Formula	System	Functional	Remark	Result
transfer of H from adsorbed Mo((CH3)3CN)2Cl2 to the surface, giving Mo(CH3C(CH2)(CH3)N)((CH3)3CN)Cl2* and H*, on Mo(110) carrying 6.8 Cl per nm²	1.75 nm² cell	harmonic transition-state theory on RPBE//rev-vdW-DF2	a ligand has nearly left the adsorbed molecule; may be too fast, as any rise to the separated fragments isn't counted; the reactant is unbound in this method, so this means little	log10(kf/s⁻¹) at 200 °C -4.6; log10(kf/s⁻¹) at 300 °C -1.7; log10(kf/s⁻¹) at 400 °C 0.4
elementary step Co(CO)(NO)* → Co(NO)* + CO* on CoAl(110) (Al/Co termination) precovered with 11.0 O per nm²	0.91 nm² cell	harmonic transition-state theory on optB88-vdW//rev-vdW-DF2	the same calculation in rev-vdW-DF2 missed its lab check on clean surfaces' barriers; the surface itself rearranges; the program warned about an electronic state	log10(kf/s⁻¹) at 200 °C 8.1; log10(kf/s⁻¹) at 300 °C 9.0; log10(kf/s⁻¹) at 400 °C 9.7
reaction SiH3CH3* → SiH2CH3* + H* on Si-terminated tetragonal MoSi2(112) precovered with 4.0 N(CH3)2 per nm²	1.24 nm² cell	harmonic transition-state theory on r2SCAN+rVV10//rev-vdW-DF2	the same calculation in rev-vdW-DF2 missed its lab check on clean surfaces' barriers; the barrier may be too high, as the path starts above the reactants' lowest state; the saddle has no imaginary mode on a rigid slab; the barrier may be too low, as DFT didn't follow the whole path	log10(kf/s⁻¹) at 200 °C 1.1; log10(kf/s⁻¹) at 300 °C 2.7; log10(kf/s⁻¹) at 400 °C 3.9; log10 of the reverse reaction rate per site in s⁻¹ at unit coverages and 300 °C 0.8; log10 of the probability of reaction per impinging gas molecule at 300 °C, provided the layer does not block it -9.9
reaction Rh(acac)(cod)* → Rh(cod)* + acac* on Rh(111) precovered with 10.2 Si per nm²	1.57 nm² cell, acac: acetylacetonate, cod: 1,5-cyclooctadiene	harmonic transition-state theory on RPBE//rev-vdW-DF2	a bond is so stretched that an adsorbate may be little more than its pieces; an adsorbed state may be short-lived; only an estimate, as no saddle converged; may be too fast, as any rise to the separated fragments isn't counted	log10(kf/s⁻¹) at 200 °C 10.0; log10(kf/s⁻¹) at 300 °C 10.4; log10(kf/s⁻¹) at 400 °C 10.8
reaction HfCpCl3* → HfCl3* + (Cp)* on Hf/N-terminated HfN(100)	-	harmonic transition-state theory on RPBE//rev-vdW-DF2	DFT didn't follow the whole path	log10(kf/s⁻¹) at 200 °C 5.2; log10(kf/s⁻¹) at 300 °C 6.6; log10(kf/s⁻¹) at 400 °C 7.6; log10 of the reverse reaction rate per site in s⁻¹ at unit coverages and 300 °C 8.7; base-10 logarithm of the reactive sticking coefficient at 300 °C -0.6
TiBr2* + H* -> TiBr* + HBr* on Si/Ti-terminated C54 TiSi2 (131) (lattice parameters a < b < c)	-	harmonic transition-state theory on optB88-vdW//rev-vdW-DF2	the same calculation in rev-vdW-DF2 missed its lab check on barriers; no saddle, and the path may rise further	log10(kf/s⁻¹) at 200 °C, per site at unit coverages -15.1; log10(kf/s⁻¹) at 300 °C, per site at unit coverages -10.0; log10(kf/s⁻¹) at 400 °C, per site at unit coverages -6.4; log10 of the reverse reaction rate per site in s⁻¹ at unit coverages and 300 °C 10.5
the reaction CoI2* → CoI* + I* on Co/Si-terminated CoSi2(110)	-	harmonic transition-state theory on r2SCAN+rVV10//rev-vdW-DF2	the same calculation in rev-vdW-DF2 missed its lab check on barriers; DFT didn't follow the whole path	log10(kf/s⁻¹) at 200 °C 13.0; log10(kf/s⁻¹) at 300 °C 13.1; log10(kf/s⁻¹) at 400 °C 13.1; log10 of the reverse reaction rate per site in s⁻¹ at unit coverages and 300 °C 1.2
*CH3OH → *CH2OH + *H on the Al/Ru-terminated RuAl(110) facet	-	harmonic transition-state theory on r2SCAN+rVV10//rev-vdW-DF2	the same calculation in rev-vdW-DF2 missed its lab check on barriers; the slab's lower magnetic state isn't used	log10(kf/s⁻¹) at 200 °C 6.9; log10(kf/s⁻¹) at 300 °C 7.8; log10(kf/s⁻¹) at 400 °C 8.4; log10 of the reverse reaction rate per site in s⁻¹ at unit coverages and 300 °C 4.0; base-10 logarithm of the reactive sticking coefficient at 300 °C -1.6
the reaction Ru(acac)2(CO)2* → Ru(acac)2(CO)* + CO* on Ru(0001) precovered with 7.5 O per nm²	1.59 nm² cell, acac: acetylacetonate	harmonic transition-state theory on optB88-vdW//rev-vdW-DF2	the same calculation in rev-vdW-DF2 missed its lab check on clean surfaces' barriers; may be too fast, as any rise to the separated fragments isn't counted	log10(kf/s⁻¹) at 200 °C 8.9; log10(kf/s⁻¹) at 300 °C 9.6; log10(kf/s⁻¹) at 400 °C 10.1
adsorbed MoO2Br2 reacting with adsorbed Si to give adsorbed MoO2Br plus adsorbed SiBr on the Si-terminated (110) surface of Mo3Si precovered with 8.9 Si per nm²	1.35 nm² cell	harmonic transition-state theory on rev-vdW-DF2	this method missed its lab check on clean surfaces' barriers; the surface itself rearranges; only an estimate, as no saddle converged; may be too fast, as any rise to the separated fragments isn't counted	log10(kf/s⁻¹) at 200 °C, per site at unit coverages 10.1; log10(kf/s⁻¹) at 300 °C, per site at unit coverages 10.5; log10(kf/s⁻¹) at 400 °C, per site at unit coverages 10.8
the reaction C2H2* → CHC* + H* on Ru/Si-terminated CsCl-type RuSi(110) precovered with 9.3 SiCl per nm²	0.97 nm² cell	harmonic transition-state theory on rev-vdW-DF2	this method missed its lab check on clean surfaces' barriers; the surface itself rearranges; the layer rearranges into a lower form than its reference; the layer has a lower arrangement that the search missed	log10(kf/s⁻¹) at 200 °C -2.1; log10(kf/s⁻¹) at 300 °C 0.7; log10(kf/s⁻¹) at 400 °C 2.7
reaction Al(CH3CH(CH2)CH3)2(iPr-amd)* → Al(CH3CH(CH2)CH3)(iPr-amd)* + CH3CH(CH2)CH3* on Al/Cu-terminated θ-CuAl2(101)	iPr-amd: N,N'-diisopropylacetamidinate	harmonic transition-state theory on rev-vdW-DF2	this method missed its lab check on barriers	log10(kf/s⁻¹) at 200 °C 7.1; log10(kf/s⁻¹) at 300 °C 8.0; log10(kf/s⁻¹) at 400 °C 8.7; log10 of the reverse reaction rate per site in s⁻¹ at unit coverages and 300 °C 1.0; base-10 logarithm of the reactive sticking coefficient at 300 °C -2.9
surface step NH3* + Cl* → NH2* + HCl* on the Sc/Si-terminated (010) surface of ScSi, indexed with axes c < a < b	-	harmonic transition-state theory on rev-vdW-DF2	this method missed its lab check on barriers; freeing the products takes more than this barrier; the path's real top is probably higher; only an estimate, as no saddle converged; a reactant or product has no intact minimum	log10(kf/s⁻¹) at 200 °C, per site at unit coverages -5.4; log10(kf/s⁻¹) at 300 °C, per site at unit coverages -2.2; log10(kf/s⁻¹) at 400 °C, per site at unit coverages 0.0
TiI4(ads) → TiI3(ads) + I(ads) on Al3Ti(110) (Al termination, Al precoverage 17.1 nm⁻²)	1.4 nm² cell	harmonic transition-state theory on optB88-vdW//rev-vdW-DF2	the same calculation in rev-vdW-DF2 missed its lab check on clean surfaces' barriers; an adsorbed state may be short-lived; it may split as it lands; the saddle has no imaginary mode on a rigid slab; may be too fast, as any rise to the separated fragments isn't counted	log10(kf/s⁻¹) at 200 °C 12.1; log10(kf/s⁻¹) at 300 °C 12.1; log10(kf/s⁻¹) at 400 °C 12.2
reaction MoCp2* + H* → Mo(Cp)* + CpH* on Si-terminated Mo5Si3(110)	-	harmonic transition-state theory on r2SCAN+rVV10//rev-vdW-DF2	the same calculation in rev-vdW-DF2 missed its lab check on barriers; the saddle is only one stage's, and another may be higher; the barrier may be far too high, as the path may not begin at the reactant's lowest pose; DFT didn't follow the whole path; the saddle is mainly another motion than the bond's breaking	log10(kf/s⁻¹) at 200 °C, per site at unit coverages -11.7; log10(kf/s⁻¹) at 300 °C, per site at unit coverages -7.5; log10(kf/s⁻¹) at 400 °C, per site at unit coverages -4.5; log10 of the reverse reaction rate per site in s⁻¹ at unit coverages and 300 °C -14.1
elementary step CHOH* + * → CH* + OH* on Ir(100)	-	harmonic transition-state theory on rev-vdW-DF2	this method missed its lab check on barriers	log10(kf/s⁻¹) at 200 °C 8.1; log10(kf/s⁻¹) at 300 °C 8.8; log10(kf/s⁻¹) at 400 °C 9.4; log10 of the reverse reaction rate per site in s⁻¹ at unit coverages and 300 °C 1.3
reaction Si3H8* → SiH3SiH2SiH2* + H* on Si-terminated IrSi(011) (axes b < a < c) precovered with 2.5 CH2CHCH2 per nm²	1.57 nm² cell	harmonic transition-state theory on optB88-vdW//rev-vdW-DF2	the same calculation in rev-vdW-DF2 missed its lab check on clean surfaces' barriers; it may split as it lands; the saddle has no imaginary mode on a rigid slab; the layer rearranges into a higher form than its reference, and a lower one may exist; the saddle is mainly another motion than the bond's breaking	log10(kf/s⁻¹) at 200 °C 7.9; log10(kf/s⁻¹) at 300 °C 8.7; log10(kf/s⁻¹) at 400 °C 9.2
the reaction Al(N(CH3)2)3Cl* → Al(N(CH3)2)2Cl* + N(CH3)2* on Al-terminated D023-ZrAl3(110)	-	harmonic transition-state theory on optB88-vdW//rev-vdW-DF2	the same calculation in rev-vdW-DF2 missed its lab check on barriers	log10(kf/s⁻¹) at 200 °C 9.2; log10(kf/s⁻¹) at 300 °C 9.9; log10(kf/s⁻¹) at 400 °C 10.3; log10 of the reverse reaction rate per site in s⁻¹ at unit coverages and 300 °C -0.8
the reaction W(CH3)(CH)* → W(CH)* + CH3* on W(110)	-	harmonic transition-state theory on rev-vdW-DF2	this method missed its lab check on barriers	log10(kf/s⁻¹) at 200 °C 6.3; log10(kf/s⁻¹) at 300 °C 7.5; log10(kf/s⁻¹) at 400 °C 8.2; log10 of the reverse reaction rate per site in s⁻¹ at unit coverages and 300 °C 8.7
adsorbed C2H6 → adsorbed C2H5 + adsorbed H on η2-CuAl(001) with Al/Cu termination, lattice axes labelled so that b < c < a	-	harmonic transition-state theory on RPBE//rev-vdW-DF2	the reactant is unbound in this method, so this means little	log10(kf/s⁻¹) at 200 °C -3.8; log10(kf/s⁻¹) at 300 °C -1.2; log10(kf/s⁻¹) at 400 °C 0.6
the reaction SiH2Cl2* → SiHCl2* + H* on Co/Si-terminated CoSi(100) precovered with 13.7 Si per nm²	1.17 nm² cell	harmonic transition-state theory on r2SCAN+rVV10//rev-vdW-DF2	the same calculation in rev-vdW-DF2 missed its lab check on clean surfaces' barriers; the slab's lower magnetic state isn't used	log10(kf/s⁻¹) at 200 °C 7.6; log10(kf/s⁻¹) at 300 °C 8.4; log10(kf/s⁻¹) at 400 °C 9.0; log10 of the reverse reaction rate per site in s⁻¹ at unit coverages and 300 °C 0.1; base-10 logarithm of the reactive sticking coefficient at 300 °C -4.1
Ni(CH2CHCH2)2_ad → Ni(CH2CHCH2)(CH2CHCH)_ad + H_ad on δ-Ni2Si (100) (Ni-terminated, axes b < a < c)	-	harmonic transition-state theory on optB88-vdW//rev-vdW-DF2	the same calculation in rev-vdW-DF2 missed its lab check on barriers	log10(kf/s⁻¹) at 200 °C 5.4; log10(kf/s⁻¹) at 300 °C 6.7; log10(kf/s⁻¹) at 400 °C 7.7
H transfer to the surface, AlH2(N(CH3)3)* → AlH(N(CH3)3)* + H*, on Al-terminated Ni2Al3(10-11)	-	harmonic transition-state theory on rev-vdW-DF2	this method missed its lab check on barriers	log10(kf/s⁻¹) at 200 °C 9.9; log10(kf/s⁻¹) at 300 °C 10.5; log10(kf/s⁻¹) at 400 °C 11.0; log10 of the reverse reaction rate per site in s⁻¹ at unit coverages and 300 °C 8.8
loss of one H atom from adsorbed CH2CH(CH2)O to the Pt(111) surface, leaving CH2CH(CH)O* and H*	-	harmonic transition-state theory on rev-vdW-DF2	this method missed its lab check on barriers	log10(kf/s⁻¹) at 200 °C 3.0; log10(kf/s⁻¹) at 300 °C 4.8; log10(kf/s⁻¹) at 400 °C 6.0; log10 of the reverse reaction rate per site in s⁻¹ at unit coverages and 300 °C 8.3
the reaction CHCHNH2* → CHCHNH* + H* on Ni/Si-terminated NiSi(010) (axes b < a < c)	-	harmonic transition-state theory on RPBE//rev-vdW-DF2	-	log10(kf/s⁻¹) at 200 °C 9.6; log10(kf/s⁻¹) at 300 °C 10.4; log10(kf/s⁻¹) at 400 °C 10.9; log10 of the reverse reaction rate per site in s⁻¹ at unit coverages and 300 °C 3.9
reaction W(CH3)* → W* + CH3* on Si-terminated tetragonal WSi2(112) precovered with 4.8 CH per nm²	1.24 nm² cell	harmonic transition-state theory on rev-vdW-DF2	this method missed its lab check on clean surfaces' barriers; the surface itself rearranges; only an estimate, as no saddle converged	log10(kf/s⁻¹) at 200 °C -3.3; log10(kf/s⁻¹) at 300 °C -0.6; log10(kf/s⁻¹) at 400 °C 1.2
the reaction Nb(CH3)3Cl2* → Nb(CH3)2Cl2* + CH3* on Si-terminated NbSi2(10-12) precovered with 6.5 CH3 per nm²	1.53 nm² cell	harmonic transition-state theory on r2SCAN+rVV10//rev-vdW-DF2	the same calculation in rev-vdW-DF2 missed its lab check on clean surfaces' barriers; the surface itself rearranges; the barrier may be far too high, as the path may not begin at the reactant's lowest pose; the saddle has no imaginary mode on a rigid slab; the layer rearranges into a higher form than its reference, and a lower one may exist; may include a further rebuilding of the surface; may be too fast, as any rise to the separated fragments isn't counted	log10(kf/s⁻¹) at 200 °C -10.0; log10(kf/s⁻¹) at 300 °C -6.9; log10(kf/s⁻¹) at 400 °C -4.8
the reaction RhCl3* → RhCl2* + Cl* on Al/Rh-terminated RhAl(110) precovered with 3.0 CH3CH(CH2)CH3 per nm²	1.01 nm² cell	harmonic transition-state theory on optB88-vdW//rev-vdW-DF2	the same calculation in rev-vdW-DF2 missed its lab check on clean surfaces' barriers; the layer rearranges into a higher form than its reference, and a lower one may exist; an adsorbed state may be short-lived; it may split as it lands; may be too fast, as any rise to the separated fragments isn't counted	log10(kf/s⁻¹) at 200 °C 10.8; log10(kf/s⁻¹) at 300 °C 11.2; log10(kf/s⁻¹) at 400 °C 11.4
reaction Al(dmap)(CH3)* → Al(dmap)* + CH3* on Al-terminated NiAl(100)	dmap: 1-dimethylamino-2-propoxide	harmonic transition-state theory on RPBE//rev-vdW-DF2	no saddle was found on the path	log10(kf/s⁻¹) at 200 °C 9.0; log10(kf/s⁻¹) at 300 °C 9.7; log10(kf/s⁻¹) at 400 °C 10.2; log10 of the reverse reaction rate per site in s⁻¹ at unit coverages and 300 °C 5.0
reaction TaCp2(NH)* → TaCp(NH)* + (Cp)* on N-terminated ε-TaN(10-11)	-	harmonic transition-state theory on r2SCAN+rVV10//rev-vdW-DF2	the same calculation in rev-vdW-DF2 missed its lab check on barriers; the barrier may be far too high, as the path may not begin at the reactant's lowest pose; an earlier saddle may be higher	log10(kf/s⁻¹) at 200 °C 6.6; log10(kf/s⁻¹) at 300 °C 8.0; log10(kf/s⁻¹) at 400 °C 9.0; log10 of the reverse reaction rate per site in s⁻¹ at unit coverages and 300 °C 0.4
step Al(CH3CH(CH2)CH3)3* ⟶ Al(CH3CH(CH2)CH3)2* + CH3CH(CH2)CH3* over Al/Sc-terminated Al3Sc(111) bearing 5.4 × 10¹⁴ I atoms cm⁻²	2.03 nm² cell	harmonic transition-state theory on RPBE//rev-vdW-DF2	the saddle has no imaginary mode on a rigid slab; may be too fast, as any rise to the separated fragments isn't counted; the reactant is unbound in this method, so this means little	log10(kf/s⁻¹) at 200 °C -5.4; log10(kf/s⁻¹) at 300 °C -2.4; log10(kf/s⁻¹) at 400 °C -0.3
reaction Al(EtCp)I2* → Al(EtCp)I* + I* on Al/Ir-terminated IrAl(110)	-	harmonic transition-state theory on RPBE//rev-vdW-DF2	an adsorbate's ring lies on the surface, and has nearly left its metal; DFT didn't follow the whole path	log10(kf/s⁻¹) at 200 °C 12.0; log10(kf/s⁻¹) at 300 °C 12.1; log10(kf/s⁻¹) at 400 °C 12.1; log10 of the reverse reaction rate per site in s⁻¹ at unit coverages and 300 °C 9.2